First-principles data

We ran rev-vdW-DF2 on a single Nb_Co substitutional defect in the first atomic layer of ferromagnetic Co(0001) and found that its height of the niobium atom over the uppermost atoms of the pristine surface is 0.21 Å, its Δr(Nb) relative to the lattice site is 0.21 Å, its nearest-neighbor Nb–Co distance is 2.53 Å, its Nb Bader charge is 0.90 e, its ΔM_slab is -5.0 μB and its maximum relaxation distance of any host atom is 0.05 Å.